At the r²SCAN level, YCu4Al8Si [I4/mmm] shows a permittivity at 633 nm (ε1) of 4.2 and a permittivity at 633 nm (ε2) of 17.
At the r²SCAN level, Ca6Ag3N [P21/c, no. 14] shows a mean Bader basin volume (Ca) of 16.7 Å³, a mean Bader basin volume (Ag) of 48.8 Å³ and a mean Bader basin volume (N) of 22.6 Å³.